Computed values

ZrTi3In3 (P6_3/m) by r2SCAN meta-GGA → absolute value of eQV_zz/h at the titanium nucleus 15.4 MHz, Ti NQR frequency ν_NQR (highest line) 3.16 MHz, electric field gradient V_zz at In 4.75 ×10²¹ V/m², EFG asymmetry parameter η at the In site 0.09, absolute value of eQV_zz/h at the indium nucleus 88.6 MHz, In NQR frequency ν_NQR (highest line) 14.8 MHz
Sr2InGaSe5 (Cmc21) by r2SCAN+rVV10 → absolute value of eQV_zz/h at the gallium nucleus 13.8 MHz, Ga NQR frequency ν_NQR (highest line) 7.52 MHz
NaMn2InBr6 (C2/c) by r2SCAN+U+rVV10 → absolute value of eQV_zz/h at the manganese nucleus 19.0 MHz, Mn NQR frequency ν_NQR (highest line) 5.33 MHz, electric field gradient V_zz at In -2.15 ×10²¹ V/m², EFG asymmetry parameter η at the In site 0.89, absolute value of eQV_zz/h at the indium nucleus 40.1 MHz, In NQR frequency ν_NQR (highest line) 6.24 MHz
Ba2CaPt9 (R-3m) by r2SCAN meta-GGA → absolute value of eQV_zz/h at the calcium nucleus 3.53 MHz, Ca NQR frequency ν_NQR (highest line) 0.755 MHz
VMn2Zn (P4/mmm) by r2SCAN meta-GGA → absolute value of eQV_zz/h at the manganese nucleus 5.30 MHz, Mn NQR frequency ν_NQR (highest line) 1.56 MHz, electric field gradient V_zz at Zn 2.01 ×10²¹ V/m², EFG asymmetry parameter η at the Zn site 0.00, absolute value of eQV_zz/h at the zinc nucleus 5.93 MHz, Zn NQR frequency ν_NQR (highest line) 1.78 MHz
MnNpO4(OH)2 (P-1) by r2SCAN+U → absolute value of eQV_zz/h at the hydrogen nucleus 0.282 MHz, H NQR frequency ν_NQR (highest line) 0.217 MHz
CuS2 (R-3m) by r2SCAN meta-GGA → absolute value of eQV_zz/h at the sulfur nucleus 30.1 MHz, S NQR frequency ν_NQR (highest line) 15.0 MHz
CuNiSe4 (C2/m) by r2SCAN meta-GGA → absolute value of eQV_zz/h at the nickel nucleus 1.71 MHz, Ni NQR frequency ν_NQR (highest line) 0.889 MHz
Ca3Cu2Zn2Bi4 (P-3m1) by r2SCAN+rVV10 → absolute value of eQV_zz/h at the zinc nucleus 0.635 MHz, Zn NQR frequency ν_NQR (highest line) 0.190 MHz
Ni4Pt4Cu (I4/mmm) by r2SCAN meta-GGA → absolute value of eQV_zz/h at the copper nucleus 8.45 MHz, Cu NQR frequency ν_NQR (highest line) 4.22 MHz
KIO2F2 (Pca2_1) by r2SCAN meta-GGA → absolute value of eQV_zz/h at the iodine nucleus 1134 MHz, I NQR frequency ν_NQR (highest line) 305 MHz
Sc3Zr3MnTe2 (P-62m) by r2SCAN meta-GGA → absolute value of eQV_zz/h at the zirconium nucleus 13.2 MHz, Zr NQR frequency ν_NQR (highest line) 3.73 MHz, electric field gradient V_zz at Mn -1.23 ×10²¹ V/m², EFG asymmetry parameter η at the Mn site 0.00, absolute value of eQV_zz/h at the manganese nucleus 9.85 MHz, Mn NQR frequency ν_NQR (highest line) 2.96 MHz
SrMg2ZnF8 (Cmmm) by r2SCAN meta-GGA → absolute value of eQV_zz/h at the magnesium nucleus 6.68 MHz, Mg NQR frequency ν_NQR (highest line) 1.85 MHz, electric field gradient V_zz at Zn 2.89 ×10²¹ V/m², EFG asymmetry parameter η at the Zn site 0.82, absolute value of eQV_zz/h at the zinc nucleus 8.53 MHz, Zn NQR frequency ν_NQR (highest line) 2.32 MHz
CsNiH3 (P6_3/mmc) by r2SCAN meta-GGA → absolute value of eQV_zz/h at the nickel nucleus 9.75 MHz, Ni NQR frequency ν_NQR (highest line) 4.88 MHz, electric field gradient V_zz at H -0.50 ×10²¹ V/m², EFG asymmetry parameter η at the H site 0.39, absolute value of eQV_zz/h at the hydrogen nucleus 0.035 MHz, H NQR frequency ν_NQR (highest line) 0.029 MHz
MgGe2Te3 (Immm) by r2SCAN+rVV10 → absolute value of eQV_zz/h at the germanium nucleus 9.37 MHz, Ge NQR frequency ν_NQR (highest line) 1.55 MHz
avogadrite (KBF4) by r2SCAN meta-GGA → absolute value of eQV_zz/h at the boron nucleus 0.122 MHz, B NQR frequency ν_NQR (highest line) 0.068 MHz
RuCuP (Pmn2_1) by r2SCAN meta-GGA → absolute value of eQV_zz/h at the copper nucleus 19.0 MHz, Cu NQR frequency ν_NQR (highest line) 9.53 MHz, electric field gradient V_zz at P -2.57 ×10²¹ V/m², EFG asymmetry parameter η at the P site 0.66
Sr2CaPbBr8 (P2/m) by r2SCAN+rVV10 → absolute value of eQV_zz/h at the calcium nucleus 0.610 MHz, Ca NQR frequency ν_NQR (highest line) 0.118 MHz, electric field gradient V_zz at Pb 5.55 ×10²¹ V/m², EFG asymmetry parameter η at the Pb site 0.60
SrZrO3 (P4/mbm) by r2SCAN meta-GGA → absolute value of eQV_zz/h at the zirconium nucleus 1.61 MHz, Zr NQR frequency ν_NQR (highest line) 0.484 MHz
Zr2TiTe6 (C2/m) by r2SCAN+rVV10 → absolute value of eQV_zz/h at the titanium nucleus 14.6 MHz, Ti NQR frequency ν_NQR (highest line) 3.12 MHz
olivine-type CaMgGeO4 by r2SCAN meta-GGA → absolute value of eQV_zz/h at the magnesium nucleus 4.62 MHz, Mg NQR frequency ν_NQR (highest line) 1.34 MHz, electric field gradient V_zz at Ge -5.60 ×10²¹ V/m², EFG asymmetry parameter η at the Ge site 0.53, absolute value of eQV_zz/h at the germanium nucleus 26.5 MHz, Ge NQR frequency ν_NQR (highest line) 4.32 MHz
Rb4CuAuAs2 (C2/m) by r2SCAN+rVV10 → absolute value of eQV_zz/h at the copper nucleus 45.9 MHz, Cu NQR frequency ν_NQR (highest line) 23.0 MHz, electric field gradient V_zz at As 8.81 ×10²¹ V/m², EFG asymmetry parameter η at the As site 0.27, absolute value of eQV_zz/h at the arsenic nucleus 66.3 MHz, As NQR frequency ν_NQR (highest line) 33.5 MHz
Ba2SrPt9 (R-3m) by r2SCAN meta-GGA → absolute value of eQV_zz/h at the strontium nucleus 63.8 MHz, Sr NQR frequency ν_NQR (highest line) 10.6 MHz
NaAlSi (P4/nmm) by r2SCAN meta-GGA → absolute value of eQV_zz/h at the aluminum nucleus 1.10 MHz, Al NQR frequency ν_NQR (highest line) 0.330 MHz, electric field gradient V_zz at Si -0.61 ×10²¹ V/m², EFG asymmetry parameter η at the Si site 0.00
ZrTiCuAu (P4mm) by r2SCAN meta-GGA → absolute value of eQV_zz/h at the titanium nucleus 12.6 MHz, Ti NQR frequency ν_NQR (highest line) 2.70 MHz, electric field gradient V_zz at Cu -1.60 ×10²¹ V/m², EFG asymmetry parameter η at the Cu site 0.00, absolute value of eQV_zz/h at the copper nucleus 8.51 MHz, Cu NQR frequency ν_NQR (highest line) 4.26 MHz
Li2CaMg2Si2 (R-3m) by r2SCAN meta-GGA → absolute value of eQV_zz/h at the calcium nucleus 0.987 MHz, Ca NQR frequency ν_NQR (highest line) 0.211 MHz, electric field gradient V_zz at Mg -0.55 ×10²¹ V/m², EFG asymmetry parameter η at the Mg site 0.00, absolute value of eQV_zz/h at the magnesium nucleus 2.63 MHz, Mg NQR frequency ν_NQR (highest line) 0.788 MHz
Zr2AuZn (P4/mmm) by r2SCAN meta-GGA → absolute value of eQV_zz/h at the zinc nucleus 7.67 MHz, Zn NQR frequency ν_NQR (highest line) 2.30 MHz
CaCrZr2N4 (Cmcm) by r2SCAN meta-GGA → absolute value of eQV_zz/h at the chromium nucleus 8.38 MHz, Cr NQR frequency ν_NQR (highest line) 4.57 MHz, electric field gradient V_zz at Zr 3.09 ×10²¹ V/m², EFG asymmetry parameter η at the Zr site 0.32, absolute value of eQV_zz/h at the zirconium nucleus 13.1 MHz, Zr NQR frequency ν_NQR (highest line) 3.86 MHz
YZnAsO (P4/nmm) by r2SCAN meta-GGA → absolute value of eQV_zz/h at the oxygen nucleus 0.339 MHz, O NQR frequency ν_NQR (highest line) 0.102 MHz
Ti3NbIn2 (P4/mmm) by r2SCAN meta-GGA → absolute value of eQV_zz/h at the indium nucleus 151 MHz, In NQR frequency ν_NQR (highest line) 25.1 MHz
InB5O8(OH)2 (C2) by r2SCAN meta-GGA → absolute value of eQV_zz/h at the hydrogen nucleus 0.085 MHz, H NQR frequency ν_NQR (highest line) 0.072 MHz
C16H17ClN4OS (P-1) by r2SCAN+rVV10 → absolute value of eQV_zz/h at the sulfur nucleus 32.1 MHz, S NQR frequency ν_NQR (highest line) 17.9 MHz, electric field gradient V_zz at Cl 34.4 ×10²¹ V/m², EFG asymmetry parameter η at the Cl site 0.11, absolute value of eQV_zz/h at the chlorine nucleus 68.0 MHz, Cl NQR frequency ν_NQR (highest line) 34.1 MHz